Computed values

According to PET-OMAD-S (machine-learned potential), CdHg4S5 [R3m, #160] has an elastic stiffness coefficient c44 of 12.00 GPa.
At the PBEsol level, MgSnN2 [P3m1, #156] (remark: doubtful) shows an elastic stiffness coefficient c44 of 48.17 GPa, a ν (Hill average) of 0.300, an aggregate compressional wave velocity VP of 6.257 km s⁻¹, a transverse wave speed cT in a polycrystalline solid of 3.344 km s⁻¹ and a Debye temperature (elastic) of 461.0 K.
At the MACE-MPA-0 (machine-learned potential) level, YSc2InN4 [I-4m2, #119] shows an elastic stiffness coefficient c44 of 131.3 GPa, a ν (Hill average) of 0.223, an aggregate compressional wave velocity VP of 7.793 km s⁻¹, a transverse wave speed cT in a polycrystalline solid of 4.653 km s⁻¹ and a Debye temperature (elastic) of 657.0 K.
At the PBEsol level, Sr2SbF [P4/mmm, #123] shows an elastic stiffness coefficient c44 of 23.56 GPa, a ν (Hill average) of 0.219, an aggregate compressional wave velocity VP of 4.158 km s⁻¹, a transverse wave speed cT in a polycrystalline solid of 2.495 km s⁻¹ and a Debye temperature (elastic) of 268.9 K.
At the MACE-MPA-0 (machine-learned potential) level, Sn2Pb7Si [R3m, #160] shows an elastic stiffness coefficient c44 of 6.06 GPa, a ν (Hill average) of 0.389, an aggregate compressional wave velocity VP of 2.318 km s⁻¹, a transverse wave speed cT in a polycrystalline solid of 0.987 km s⁻¹ and a Debye temperature (elastic) of 98.47 K.
According to SevenNet-l3i5+D3(BJ) (machine-learned potential), NaBiSe2 [R-3m, #166] has an elastic stiffness coefficient c44 of 21.63 GPa, a ν (Hill average) of 0.288, an aggregate compressional wave velocity VP of 3.208 km s⁻¹, a transverse wave speed cT in a polycrystalline solid of 1.751 km s⁻¹ and a Debye temperature (elastic) of 196.4 K.
According to MACE-MPA-0 (machine-learned potential), Cd2SeTe [R3m, #160] (on the lattice of Hg2SeTe) has an elastic stiffness coefficient c44 of 10.66 GPa, a ν (Hill average) of 0.327, an aggregate compressional wave velocity VP of 3.084 km s⁻¹, a transverse wave speed cT in a polycrystalline solid of 1.565 km s⁻¹ and a Debye temperature (elastic) of 161.1 K.
At the MACE-MPA-0 (machine-learned potential) level, CrTiCN [P4/mmm, #123] shows an elastic stiffness coefficient c44 of 123.0 GPa, a ν (Hill average) of 0.253, an aggregate compressional wave velocity VP of 8.739 km s⁻¹, a transverse wave speed cT in a polycrystalline solid of 5.024 km s⁻¹ and a Debye temperature (elastic) of 804.9 K.
According to PET-MAD-S 1.6 (machine-learned potential), Cs3ClBr2 [P-6m2, #187] has an elastic stiffness coefficient c44 of 8.33 GPa, a ν (Hill average) of 0.312, an aggregate compressional wave velocity VP of 2.353 km s⁻¹, a transverse wave speed cT in a polycrystalline solid of 1.230 km s⁻¹ and a Debye temperature (elastic) of 114.0 K.
At the SevenNet-l3i5 (machine-learned potential) level, ScBiTi2O6 [R3, #146] shows an elastic stiffness coefficient c44 of 31.19 GPa.
According to SevenNet-l3i5+D3(BJ) (machine-learned potential), LuScO2Cl2 [P4mm] (remark: doubtful: it relaxed to a cell whose proportions differ from the given one's by over 8%) has an elastic stiffness coefficient c44 of 11.18 GPa and a ν (Hill average) of 0.344.
At the PET-OMAD-S (machine-learned potential) level, TaMo4CN4 [P-6m2, #187] shows an elastic stiffness coefficient c44 of 147.9 GPa.
At the PET-OMAD-S (machine-learned potential) level, WSiAs [P4/nmm, #129] shows an elastic stiffness coefficient c44 of 102.1 GPa, a ν (Hill average) of 0.315, an aggregate compressional wave velocity VP of 5.150 km s⁻¹, a transverse wave speed cT in a polycrystalline solid of 2.678 km s⁻¹ and a Debye temperature (elastic) of 360.8 K.
At the PBE+D3(BJ) level, PtSeS [P-3m1, #164] shows an elastic stiffness coefficient c44 of 48.82 GPa and a ν (Hill average) of 0.213.
At the PET-MAD-S 1.6 (machine-learned potential) level, Cs2AuSbBr6 [P4/mmm, #123] shows an elastic stiffness coefficient c44 of 6.56 GPa.
At the MACE-MPA-0 (machine-learned potential) level, TiAl3O6 [R3, #146] shows an elastic stiffness coefficient c44 of 99.53 GPa, a ν (Hill average) of 0.280, an aggregate compressional wave velocity VP of 9.441 km s⁻¹, a transverse wave speed cT in a polycrystalline solid of 5.218 km s⁻¹ and a Debye temperature (elastic) of 827.0 K.
According to PBEsol, NaCuMgTe2 [P-4m2, #115] has an elastic stiffness coefficient c44 of -0.28 GPa.
At the PBEsol level, RbTlTe2 [P63/mmc, #194] shows an elastic stiffness coefficient c44 of 9.05 GPa.
At the SevenNet-0 (machine-learned potential) level, Ca2TiSnO6 [P4/mmm, #123] shows an elastic stiffness coefficient c44 of 79.02 GPa.
According to PET-OMat-S (machine-learned potential), Bi2NiAlO6 [R3] has an elastic stiffness coefficient c44 of 59.14 GPa, a ν (Hill average) of 0.271, an aggregate compressional wave velocity VP of 4.874 km s⁻¹, a transverse wave speed cT in a polycrystalline solid of 2.733 km s⁻¹ and a Debye temperature (elastic) of 393.7 K.
At the GFN1-xTB (tight binding) level, B4N3P [P-6m2, #187] (remark: doubtful: it relaxed to a cell whose proportions differ from the given one's by over 8%) shows an elastic stiffness coefficient c44 of 2.96 GPa.
According to PET-MAD-S 1.6 (machine-learned potential), YScInN3 [P3m1] has an elastic stiffness coefficient c44 of 88.32 GPa, a ν (Hill average) of 0.246, an aggregate compressional wave velocity VP of 7.078 km s⁻¹, a transverse wave speed cT in a polycrystalline solid of 4.107 km s⁻¹ and a Debye temperature (elastic) of 579.9 K.
At the MACE-MPA-0 (machine-learned potential) level, CoPdNi2 [R3m, #160] shows an elastic stiffness coefficient c44 of 84.57 GPa, a ν (Hill average) of 0.301, an aggregate compressional wave velocity VP of 5.787 km s⁻¹, a transverse wave speed cT in a polycrystalline solid of 3.090 km s⁻¹ and a Debye temperature (elastic) of 445.7 K.
According to PBEsol, Mo [Im-3m, #229] has an elastic stiffness coefficient c44 of 105.8 GPa. As measured, it has a C44 of 110 GPa (single crystal, 293 K, ultrasonic).
According to rev-vdW-DF2, GeSSe [P3m1, #156] has an elastic stiffness coefficient c44 of 9.63 GPa.
According to MACE-MPA-0 (machine-learned potential), Rb6AuCuO2 [P-6m2, #187] has an elastic stiffness coefficient c44 of 2.82 GPa, a ν (Hill average) of 0.290, an aggregate compressional wave velocity VP of 2.146 km s⁻¹, a transverse wave speed cT in a polycrystalline solid of 1.167 km s⁻¹ and a Debye temperature (elastic) of 117.2 K.
At the MACE-MPA-0 (machine-learned potential) level, Y2InGa5 [I4/mmm, #139] (on the lattice of Y2Al5In) shows an elastic stiffness coefficient c44 of 44.72 GPa, a ν (Hill average) of 0.251, an aggregate compressional wave velocity VP of 4.255 km s⁻¹, a transverse wave speed cT in a polycrystalline solid of 2.455 km s⁻¹ and a Debye temperature (elastic) of 297.3 K.
According to PET-MAD-S 1.6+D3(BJ) (machine-learned potential), Lu2ScInN4 [R3m, #160] has an elastic stiffness coefficient c44 of 111.2 GPa.
According to PET-OMat-S (machine-learned potential), ZrMoN2 [P-3m1, #164] has an elastic stiffness coefficient c44 of 187.3 GPa.
According to r2SCAN, Ge2TeS [P4/mmm, #123] has an elastic stiffness coefficient c44 of 27.77 GPa, a ν (Hill average) of 0.194, an aggregate compressional wave velocity VP of 4.658 km s⁻¹, a transverse wave speed cT in a polycrystalline solid of 2.870 km s⁻¹ and a Debye temperature (elastic) of 329.7 K.
According to PBEsol, ZrAl3-type Pd3In [I4/mmm] (started as I4/mmm (form 1)) has an elastic stiffness coefficient c44 of 90.97 GPa, a ν (Hill average) of 0.352, an aggregate compressional wave velocity VP of 4.647 km s⁻¹, a transverse wave speed cT in a polycrystalline solid of 2.219 km s⁻¹ and a Debye temperature (elastic) of 297.1 K.
At the PET-OMat-S (machine-learned potential) level, Pb2CGe [P-4m2, #115] shows an elastic stiffness coefficient c44 of 29.39 GPa, a ν (Hill average) of 0.346, an aggregate compressional wave velocity VP of 3.121 km s⁻¹, a transverse wave speed cT in a polycrystalline solid of 1.513 km s⁻¹ and a Debye temperature (elastic) of 170.8 K.